{"compound": "diamond-cubic Ge", "space_group": "Fd-3m", "system": "Cu on Ge's site, net spin 1 μB at charge 0 and 2 μB at charge -1", "method": "r²SCAN", "remark": "the spin is unsure; depends on the cell's size; the carrier changes its orbital on the way; from an extrapolated curve; such barriers missed their lab check, and real ones can be far lower", "classical e⁻ capture barrier (CCD curve crossing, q_initial = 0) [eV]": 0.70}
{"compound": "gas-phase reaction CH3C(CH2)NCH2 → CH2CNCH2 + CH3", "method": "PBE0-D3(BJ)", "remark": "not checked against measurements", "enthalpy change for the reaction at 298 K [kJ/mol]": 346.3, "entropy change of the reaction at 298 K and 1 bar [J/(mol K)]": 168}